DFT results

compound  case  method  remark  result
asymmetric (1 0 -1)/(-3 3 -2) grain boundary with a misorientation of 83° in C11b MoSi2  -  LAK + Landauer transport  the same calculation in r2SCAN missed its lab check on pure metals' clean boundaries; sensitive to the cell, as the crystal has few channels  specific resistance 44.7 fΩ m²; mean electron reflection probability (incident from the (1 0 -1) grain) 83.5 %; mean electron reflection probability (incident from the (-3 3 -2) grain) 82.6 %; Landauer conductance per area 0.01859 ×10¹⁵ S/m²
gas-phase reaction HfCl3(Me-amd) → HfCl2(Me-amd) + Cl  Me-amd: N,N'-dimethylacetamidinato  ωB97M-V//PBE0-D3(BJ)  not checked against measurements  bond dissociation enthalpy at 298 K 506.4 kJ/mol; Gibbs energy of reaction at 298 K and 1 bar 470 kJ/mol; Gibbs energy of reaction at 500 K and 1 bar 444 kJ/mol; Gibbs energy of reaction at 700 K and 1 bar 418 kJ/mol
h-BN (monolayer, free-standing), defect: Be_B  -  HSE  such sites, shapes and spins missed their lab check  net spin moment (charge -1) 0.0 μB; distance from the Be atom to its nearest neighbour, N (charge -1) 1.55 Å; Bader charge of the Be atom (charge -1) 1.70 e
bare Ru(0001)  tetrakis(dimethylamido)hafnium adsorbed on a full inhibitor layer of benzenethiol (bound by PhSH → C6H5* + S* + ½ H2; 1.9 per nm²), less one molecule per cell,, 1.57 nm² cell  optB88-vdW//r2SCAN+rVV10  not checked against measurements  molecular adsorption energy (negative if bound) -1.51 eV